1. monoclinic hafnium dioxide (space group P21/c), defect pair of a zirconium substitutional on hafnium and a titanium substitutional on hafnium, charge -1, spin 1/2, about C1 symmetry, nucleus: O with 2 Hf at 2.03 to 2.04 Å and 1 Ti at 2.06 Å, 2.06 Å from the atom with the most spin: HSE06 principal ¹⁷O hyperfine value (smallest in size) 0.81 MHz, principal ¹⁷O hyperfine value (middle in size) 3.61 MHz, principal ¹⁷O hyperfine value (largest in size) 4.16 MHz, core-polarization part of the isotropic ¹⁷O hyperfine coupling -1.05 MHz
2. corundum (aluminium oxide), molybdenum in an interstitial position, charge +2, spin 1, about S6 symmetry, nucleus: O with 4 Al at 1.86 to 1.99 Å, 3.3 Å from the atom with the most spin, mean of 6 alike: HSE06 principal ¹⁷O hyperfine value (smallest in size) -0.05 MHz, principal ¹⁷O hyperfine value (middle in size) 0.53 MHz, principal ¹⁷O hyperfine value (largest in size) 0.74 MHz, core-polarization part of the isotropic ¹⁷O hyperfine coupling 0.00 MHz